Calculations on Cs2VIBr5 in I4mm with r2SCAN+U+rVV10 yield an avg. Bader vol. (Cs) of 36.5 Å³, an avg. Bader vol. (V) of 9.6 Å³, an avg. Bader vol. (I) of 43.5 Å³ and an avg. Bader vol. (Br) of 36.6 Å³. Calculations on Ta4Fe7Si6 in Im-3m with DFT-r2SCAN yield a Ta 5d electron count per atom (filled states) of 4.1, a normalized first moment of the occupied Ta 5d projected density of states about EF of -3.56 eV, a Fe 3d electron count per atom (filled states) of 7.0, a normalized first moment of the occupied Fe 3d projected density of states about EF of -2.41 eV, a Si 3p electron count per atom (filled states) of 3.0 and a normalized first moment of the occupied Si 3p projected density of states about EF of -4.55 eV. With DFT-r2SCAN, we obtain for SnIrBa in C2/m, No. 12 an Im ε_inter at ħω = 0.5 eV of 34, an Im ε_inter at ħω = 0.75 eV of 26, an Im ε_inter at ħω = 1 eV of 22, an Im ε_inter at ħω = 1.25 eV of 17, an Im ε_inter at ħω = 1.5 eV of 17 and an Im ε_inter at ħω = 2 eV of 13. With DFT-r2SCAN, we obtain for GaAg4Sr in Cmmm, No. 65 a bare conduction-electron plasma energy Ep of 6.42 eV, a minimum unscreened ħω_p over polarizations of 4.86 eV, a lowest bulk plasmon energy of 7.72 eV, a LSPR quality factor −ε′/ε″ (λ = 633 nm) of 1.3, a solar absorptance of an opaque sample of 24 % and a visible transmittance T_vis at a film thickness of 10 nm of 41 %.